Calculated properties

orthorhombic HfRh5 in Cmmm, orthorhombic, biaxially strained by +1.5% in the (100) plane
functional: MS-PBEl
density of states within about 0.2 eV of the Fermi level: 1.052 states/eV per atom

trigonal S5SeTi3 in P3m1, trigonal, constrained to the Mo3S5Se lattice
functional: DFT (LDA)
density of states within about 0.2 eV of the Fermi level: 0.371 states/eV per atom

monoclinic Ag5Au in C2/m, monoclinic, under 16 GPa pressure
functional: HSEsol
density of states within about 0.2 eV of the Fermi level: 0.208 states/eV per atom

tetragonal AlAs2GaN4 in I-4, tetragonal
functional: WC
density of states within about 0.2 eV of the Fermi level: 0.238 states/eV per atom

cubic CoLaZn3 in Pm-3m, cubic, under 10 GPa pressure
functional: DFT (r2SCAN)
density of states within about 0.2 eV of the Fermi level: 0.564 states/eV per atom
largest spin moment on one atom: 0.650 μB

monoclinic Ag2Al5CoCu2 in Cm, monoclinic
functional: MGGAC
density of states within about 0.2 eV of the Fermi level: 0.281 states/eV per atom

hexagonal GaNiTa in P-62m, hexagonal
functional: DFT (PBEsol)
density of states within about 0.2 eV of the Fermi level: 0.473 states/eV per atom

tetragonal Al2Fe6N in P4/mmm, tetragonal
functional: DFT (PBEsol)
remark: doubtful
density of states within about 0.2 eV of the Fermi level: 0.784 states/eV per atom